Computed values

t-Hf0.5Zr0.5O2:Ba (P42/nmc) with 6.25% Ba on the cation sublattice and 3.12% charge-compensating V_O on the O sublattice, epitaxial constraint: polar phase (001), biaxial strain +2%, orientation of lowest energy for this phase, 1 SQS, Hf15Zr15Ba2O62 | LDA (remark: not checked against measurements; the tetragonal cell is distorted, and is tetragonal only on average) | smallest pseudocubic lattice constant 5.010 Å | intermediate axis length of the pseudocubic unit cell 5.092 Å | long-axis lattice parameter of the pseudocubic cell 5.345 Å
antipolar orthorhombic (Pbca) HfO2 with Si on 6.25% of the cation sites, clamped to the polar phase's (001) plane at +2% biaxial strain, in its own lowest orientation, one quasi-random Hf30Si2O64 cell | PBEsol (remark: not checked against measurements) | smallest pseudocubic lattice constant 4.903 Å | intermediate axis length of the pseudocubic unit cell 5.087 Å | long-axis lattice parameter of the pseudocubic cell 5.370 Å
Y-Nb co-doped m-ZrO2 (P21/c), 12.5 cat% Y and 12.5 cat% Nb, unstressed, disorder represented by a single Zr24Y4Nb4O64 quasirandom cell | LDA (remark: not checked against measurements) | smallest pseudocubic lattice constant 5.091 Å | intermediate axis length of the pseudocubic unit cell 5.198 Å | long-axis lattice parameter of the pseudocubic cell 5.236 Å
antipolar Pbca ZrO2 co-doped with 6.25% Al and 6.25% Y on the cation sublattice and charge-compensated by 3.12% vacancies on the O sublattice, unstressed, disorder represented by a single Zr28Al2Y2O62 quasirandom cell | LDA (remark: not checked against measurements) | smallest pseudocubic lattice constant 5.011 Å | intermediate axis length of the pseudocubic unit cell 5.034 Å | long-axis lattice parameter of the pseudocubic cell 5.163 Å
monoclinic (P21/c) ZrO2 with Gd on 3.12% of the cation sites and Nb on 3.12% of the cation sites, stress-free, one quasi-random Zr30GdNbO64 cell | PBEsol (remark: not checked against measurements) | smallest pseudocubic lattice constant 5.133 Å | intermediate axis length of the pseudocubic unit cell 5.217 Å | long-axis lattice parameter of the pseudocubic cell 5.298 Å
tetragonal (P42/nmc) HfO2 with Ba on 9.38% of the cation sites and compensating vacancies on 4.69% of the O sites, stress-free, one quasi-random Hf29Ba3O61 cell | r2SCAN (remark: not checked against measurements; the tetragonal cell is distorted, and is tetragonal only on average) | smallest pseudocubic lattice constant 5.150 Å | intermediate axis length of the pseudocubic unit cell 5.168 Å | long-axis lattice parameter of the pseudocubic cell 5.200 Å
tetragonal (P42/nmc) HfO2 with Ce on 6.25% of the cation sites, clamped to the polar phase's (111) plane at 0% biaxial strain, in its own lowest orientation, one quasi-random Hf30Ce2O64 cell | PBEsol (remark: not checked against measurements) | smallest pseudocubic lattice constant 5.065 Å | intermediate axis length of the pseudocubic unit cell 5.071 Å | long-axis lattice parameter of the pseudocubic cell 5.191 Å
t-ZrO2:Sc (P42/nmc) with 6.25% Sc on the cation sublattice and 1.56% charge-compensating V_O on the O sublattice, epitaxial constraint: polar phase (001), biaxial strain -1%, orientation of lowest energy for this phase, 1 SQS, Zr30Sc2O63 | r2SCAN (remark: not checked against measurements) | smallest pseudocubic lattice constant 5.020 Å | intermediate axis length of the pseudocubic unit cell 5.107 Å | long-axis lattice parameter of the pseudocubic cell 5.223 Å